Simulation summary

hybrid DFT (HSE06) gives W on Hf's site next to a vacancy of O in monoclinic HfO2 (space group P21/c) (charge -2, spin 1, on the O site with 3 Hf at a mean 2.08 Å, about C1 symmetry, nucleus: W with 4 O at 2.06 to 2.18 Å and 2 Hf at 2.75 to 2.77 Å, part of the defect and with the most spin) (remark: transition-metal guests' couplings missed their lab check; the ground state is unsure; much of the isotropic part may be the PAW potential's error; the PAW potential made test molecules' isotropic parts too large; the orbital term is left out, and may be large; the isotropic part lacks core polarization; in a test radical the isotropic part was over 25% off the all-electron value) an isotropic hyperfine parameter a for ¹⁸³W of -78.5 MHz.